Computed values

Formula & Symmetry & Case & Theory & Remark & Result \\
\hline
the aqueous cleavage of the Si-H bond of Si(OH)F2-H by F⁻ & - & 3 further explicit waters, etchant at 1 mol/L, associative path & ωB97M-V/SMD//B3LYP-D4 & this method missed its lab check & Gibbs energy barrier at 25 °C (largest rise from the reactants or any minimum reached first) 98.5 kJ/mol; log10 of the Eyring rate per bond in s⁻¹ (25 °C, 1 mol/L of etchant) -4.5; log10 of the second-order Eyring rate constant per bond in L mol⁻¹ s⁻¹ (25 °C, dilute limit) -2.1 \\
calcium- and silicon-codoped wurtzite AlN, with 16.7% and 16.7% of cation sites occupied, respectively & - & cell and ions relaxed to zero stress, single Al$_{32}$Ca$_8$Si$_8$N$_{48}$ SQS cell & GGA-PBEsol & - & static permittivity perpendicular to c (at fixed strain) 9.70; static permittivity along c (at fixed strain) 11.51 \\
gaseous MgBr(NH2) & - & name: amidobromomagnesium & binary-encounter-Bethe (BEB) theory on Hartree-Fock orbitals with an ωB97M-V threshold & not checked against measurements & total electron-impact ionization cross section at 10 eV 0.115 Å²; total electron-impact ionization cross section at 12 eV 0.727 Å²; total electron-impact ionization cross section at 15 eV 2.38 Å²; total electron-impact ionization cross section at 20 eV 4.81 Å²; total electron-impact ionization cross section at 30 eV 7.57 Å²; total electron-impact ionization cross section at 50 eV 9.42 Å² \\
perovskite-phase SrTiO$_3$ with Sn occupying 3 of the Ti sites in 8 formula units & - & single quasirandom supercell, lattice fixed at its zero-stress parameters, P1 symmetry, a ≤ b ≤ c in pseudocubic notation, single-domain state at 0 K & r2SCAN+rVV10 with PBEsol's Born charges and ε∞ & this method missed its lab check; a very soft mode makes the permittivity uncertain along one axis; functionals disagree over twofold along one direction; functionals disagree on how polar it is; the cell is polar, so this may be a frozen ferroelectric's response; omits the quantum motion that keeps real SrTiO3 non-polar & lowest principal static permittivity 43.5; middle principal static permittivity 99.7; highest principal static permittivity 135 \\
gaseous Ga(SH)3 & - & name: tris(sulfanyl)gallium & ωB97M-V without VV10//ωB97X-D3(BJ) & not checked against measurements & mean static electronic polarizability 14.1 Å³ \\
amorphous phase of GeO$_2$ & - & reaction Ge-O + H2O → Ge-OH + H-O of one molecule with one Ge-O bond, at one 1.77 Å bond picked for a low transition state and for a low product, with the attacked Ge bonded to 4 O, and the leaving O to 2 Ge at an angle of 114° to the bond, in the product & r2SCAN+rVV10 & a learned potential made the glass & Bader charge of the attacked Ge 2.50 e; Bader charge of the leaving O -1.23 e; Bader charge of the molecule's O -1.25 e; Bader charge of the transferred H 0.65 e \\
wurtzite GaN with Zn on 8.33% of the cation sites and O on 8.33% of the anion sites & - & stress-free, one quasi-random Ga44Zn4N44O4 cell & DFT-LDA & not checked against measurements & lattice constant a 3.157 Å; lattice constant c 5.145 Å \\
polar orthorhombic (Pca21) Hf0.5Zr0.5O2 with Ca on 6.25% of the cation sites and compensating vacancies on 3.12% of the O sites & - & stress-free, one quasi-random Hf15Zr15Ca2O62 cell & DFT-LDA & not checked against measurements & Hill bulk modulus 221 GPa; Hill shear modulus 99 GPa \\
HBr on an a-SiO$_2$ slab with a surface density of 4.1 F per nm² & - & molecularly adsorbed at 0.69 per nm² & ωB97M-V//r2SCAN+rVV10 & not checked against measurements; one small patch, and a learned potential made the glass; the surface is metastable, as it has a lower form & adsorption energy (negative if bound) -0.30 eV \\
MgO & Fm-3m & O$_{\mathrm{i}}$, charge +1, spin 1/2, about C2h symmetry, nucleus: O with 6 Mg at 2.09 to 2.17 Å, 2.43 Å from the atom with the most spin, mean of 2 alike & HSE & - & principal ¹⁷O hyperfine value (smallest in size) 0.62 MHz; principal ¹⁷O hyperfine value (middle in size) 0.73 MHz; principal ¹⁷O hyperfine value (largest in size) -20.9 MHz; core-polarization part of the isotropic ¹⁷O hyperfine coupling 5.82 MHz \\
aqueous reaction H3PO4 + H9N3O2Si3 (SMILES O[Si]1(O)N[SiH2]N[SiH2]N1) → Si(OH)2(OP(O)(OH)2)(NHSiH2NHSiH2NH2) & - & 1 molar in pure water, molecules treated as undissociated, explicit solvent omitted & LC-ωPBE-D3(BJ)/SMD//B3LYP-D4 & checked against only a few measurements & Gibbs energy of reaction at 25 °C -63.8 kJ/mol \\
zinc-blende GaAs & F-43m & Mn on Ga's site, charge -1, 5 unpaired electrons & GGA-PBEsol & - & on-site force constant of Mn (in any direction) 8.3 eV/Å² \\
bare C54-phase TiSi$_2$(001) & - & surface Ti atom (bonded to 8 Si, and to Cl and Ta of the adsorbate; level with the adsorbate-free surface's top heavy atom; one of 2 alike) beside intact adsorbed TaCl5, adsorbate coverage of 0.64 per nm² & PBEsol ΔSCF on r2SCAN+rVV10 geometries & its lab check passed, but had no case like this; the thin slab distorts; the surface is metastable, as it has a lower form; its calibration, in a metal, may not carry over; at best metastable, as a reacted form is lower & core-level Ti 2p3/2 binding energy (from the Fermi level, calibrated to one measured line) 453.93 eV \\
bare copper(111) & - & reaction [C2H3O2]* + Hf(NO3)4 → NO3* + [C2H3O2]Hf(NO3)3* at a full inhibitor layer of acetic acid (bound by AcOH → C2H3O2* + ½ H2; 6.7 per nm²), less one molecule per cell,, 1.48 nm² surface unit cell, gas-phase pressure of 10 Pa & transition-state theory on rev-vdW-DF2//r2SCAN+rVV10 & not checked against measurements; from a constrained structure, not a true saddle; the product can fall back, so it assumes a further step that takes 1 s; the top may be a constrained point on the way into the layer; with estimated vibrations & log10 of the net rate per site in s⁻¹, ignoring competing reactions (150 °C) -2.0; log10 of the net rate per site in s⁻¹, ignoring competing reactions (250 °C) -4.3; log10 of the net rate per site in s⁻¹, ignoring competing reactions (350 °C) -5.9 \\
amorphous ternary oxide containing indium and gallium in a mole ratio of 1 to 5 & - & Ga atom (bonded to 4 O at 1.83 to 1.93 Å), quenched structure 2, no defects & r2SCAN with semicore states & such values missed their lab check; a learned potential made the glass & quadrupole coupling C_Q of ⁷¹Ga 14.4 MHz \\
gas-phase reaction [Ga(NH2)]2 → 2 Ga(NH2) & - & - & a collision-limit estimate on r2SCAN-D4//PBE0-D3(BJ) & not checked against measurements & log10 of an upper bound on the high-pressure rate constant in s⁻¹ (200 °C) 7.9; log10 of an upper bound on the high-pressure rate constant in s⁻¹ (300 °C) 9.6; log10 of an upper bound on the high-pressure rate constant in s⁻¹ (400 °C) 10.8 \\